1. manganese molybdenum telluride MnMo2Te4 (space group C2/m), double counting: following, kelvin: 600: r²SCAN+DMFT at 600 K share of the density of states projected onto magnetic ions at the poorer gap edge in dynamical mean-field theory (0 if there is no gap or a wide band sets it) 0.00 %
2. barium bismuth oxide BaBi2O4 (space group C2/m): G₀W₀@r²SCAN (with r²SCAN's spin-orbit coupling added) minimum vertical band gap from one-shot GW with spin-orbit coupling 4.04 eV, calculated energy of the minimum direct gap above Eg in G₀W₀ with SO coupling 0.02 eV
3. Pt5Be4Cd (space group P4/mmm): DFT (r2SCAN) density ρ 14.99 g cm⁻³, energy relative to competing phases -11 meV/atom, cohesive energy (E_coh) 5.19 eV atom⁻¹, density of states at the Fermi energy 0.15 per eV per atom
4. c-boron nitride, point defect Fe_B: the study of a defect (r²SCAN, against HSE06's band edges) formation energy of the defect with the Fermi level at mid-gap, under growth conditions that favour it 5.71 eV
5. BaPdIn2Sn (space group I4mm), (001) surface: DFT (r2SCAN) (remark: on the Ba side of (001), O next to Ba, H to Ba and Sn) r2SCAN H2O* dissociation barrier 0.55 eV, r2SCAN transition-state energy for H2O dissociation -0.022 eV
6. HoIr intermetallic (space group Pm-3m), (211)-oriented surface: DFT (r2SCAN) γ_surf 1.76 J/m^2
7. monocalcium aluminate (space group P21/m): hybrid DFT (HSE06) calculated band gap 6.92 eV
8. Al35SiAs36 (space group P-3m1): DFT (PBEsol) density ρ 4.71 g cm⁻³, energy relative to competing phases 174 meV/atom, density of states at the Fermi energy 0.18 per eV per atom
9. Tl2ZrGe3O9 (space group P63/m): hybrid DFT (HSE06) E_f -1.92 eV atom⁻¹
10. barium magnesium chloride Ba2MgCl6 (space group P21/c): hybrid DFT (HSE06) calculated band gap 6.99 eV
11. lead uranium fluoride PbUF6 (space group Fm-3m): hybrid DFT (HSE06) calculated band gap 3.59 eV
12. zirconium tantalum carbide ZrTa3C4 (space group R-3m): DFT (r2SCAN) compression modulus 311 GPa
13. calcium magnesium fluoride CaMgF4 (space group C2/c): DFT (r2SCAN) calculated band gap 7.90 eV
14. magnesium rhodium germanide Mg4Rh7Ge6 (space group Im-3m): DFT (r2SCAN) atomic volume 15.5 Å³/atom
15. palladium boride Pd4B (space group C2/c), (010)-oriented surface: DFT (r2SCAN) γ_surf 1.60 J/m^2
16. yttrium silver tin antimonide YAgSnSb (space group P4/nmm), (112)-oriented surface: DFT (r2SCAN) work function 4.24 eV
17. zinc selenide: hybrid DFT (HSE06) calculated min. direct gap 2.42 eV, calculated band gap with SOC 2.28 eV [expt.: band gap = 2.58 eV (sphalerite, at Γ), band gap = 2.6 eV (cubic)]
18. chalcopyrite ZnSiAs2 (space group I-42d): r²SCAN+rVV10 E_f -0.27 eV atom⁻¹ [expt.: formation enthalpy = -92.9 kJ/mol]
19. Gd2MoO6 (space group C2/c): r²SCAN+U+rVV10 E_f -3.12 eV atom⁻¹
20. SrMg6Zn2 (space group P4/mmm): r²SCAN+rVV10 net magnetization 0.00 Bohr magnetons per atom
21. melilite-type Ba2CdGe2O7: G₀W₀@r²SCAN one-shot GW band gap 5.47 eV
22. barium silver fluoride BaAg3F6 (space group Cmmm), (021)-oriented surface: DFT (r2SCAN) work function 5.36 eV
23. Li3Pb (space group Fm-3m): DFT (r2SCAN) E_f -0.39 eV atom⁻¹
24. inverse spinel zinc orthostannate (space group Imma): r²SCAN+rVV10 (remark: or more) maximum eigenvalue of the hole effective-mass tensor 50 m_0